Simulation summary

| compound | space group | method | remark | result |
|---|---|---|---|---|
| Sn2CdPbSe4 | P2/m | r²SCAN | without LO-TO splitting | highest phonon wavenumber at q = 0 (without LO–TO splitting) 154 cm-1 |
| ZrHfSe3Te | P3m1 | vdW-DF3-opt2 | - | DOS within ~0.2 eV of E_F 0.207 states/eV per atom |